| Crystal | System | Theory | Remark | Quadrupole coupling C_Q of ¹⁷O [MHz] |
|---|---|---|---|---|
| amorphous 2:3:1 indium-gallium-zinc oxide | O atom (bonded to 3 In and 1 Zn; 3.20 Å from the defect) at an O vacancy with one H 2.5 Å away (charge -1; as H on metal; the missing O was bonded to 2 In, 1 Ga and 1 Zn; the metals nearest to the vacant site are In at 1.6 Å, Ga at 1.7 Å, Zn at 2.3 Å, In at 2.6 Å and In at 3.5 Å) | HSE06 on r2SCAN geometries | such values missed their lab check; a learned potential made the glass; metals trap two of the electrons, and in HSE06 such forms are almost never as stable as charge +1 | 2.92 |